First-principles data

Zn11NiHf (space group P-1), neutral C at an interstitial site (C_i), 26-atom cell by r2SCAN meta-GGA -> density of states N(E) averaged over approximately EF ± 0.4 eV 0.264 states/eV per atom
In2La6CO (space group Fm-3m), Zn substitutional on In (ZnIn), 1 in 8 by GGA-PBEsol -> density of states N(E) averaged over approximately EF ± 0.4 eV 0.644 states/eV per atom
In8IrO8 (space group I4/mmm) by HSE06 hybrid DFT -> density of states N(E) averaged over approximately EF ± 0.4 eV 0.199 states/eV per atom, degree of spin polarisation around EF -58.41 %, largest single-site spin moment (m_max) 0.045 μB
TiTe5 (space group Cmcm) by optB86b-vdW (remark: doubtful) -> density of states N(E) averaged over approximately EF ± 0.4 eV 0.282 states/eV per atom
IrBaP (space group P213), B substitutional on P (BP), 1 in 8 by r2SCAN meta-GGA -> density of states N(E) averaged over approximately EF ± 0.4 eV 0.421 states/eV per atom
CoIrRu (space group I4mm), In substitutional on Ru (InRu), 1 in 9 by GGA-PBEsol -> density of states N(E) averaged over approximately EF ± 0.4 eV 1.255 states/eV per atom, degree of spin polarisation around EF -4.09 %, largest single-site spin moment (m_max) 1.059 μB
V5TaC6 (space group C2/m) by HSEsol -> density of states N(E) averaged over approximately EF ± 0.4 eV 0.402 states/eV per atom
Ba2Pd6SiP (space group R-3m), neutral P interstitial, 30-atom cell by HSE06 hybrid DFT -> density of states N(E) averaged over approximately EF ± 0.4 eV 0.270 states/eV per atom
Nb2V3Tl (space group Amm2) by optB88-vdW -> density of states N(E) averaged over approximately EF ± 0.4 eV 0.960 states/eV per atom
Al11PdLa (space group P-1) by r2SCAN meta-GGA -> density of states N(E) averaged over approximately EF ± 0.4 eV 0.405 states/eV per atom
Ga4Mn2MoTa5C4 (space group Cm), far pair by HSE06 hybrid DFT -> density of states N(E) averaged over approximately EF ± 0.4 eV 0.262 states/eV per atom, degree of spin polarisation around EF -16.04 %, net spin magnetization integrated over the cell 10.79 μB, largest single-site spin moment (m_max) 3.101 μB
Ag6Pd2Pt (space group C2/m), Au substitutional on Ag (AuAg) (next to 8 Ag, 1 Pd and 3 Pt), 16.7% Au by r2SCAN meta-GGA -> density of states N(E) averaged over approximately EF ± 0.4 eV 0.296 states/eV per atom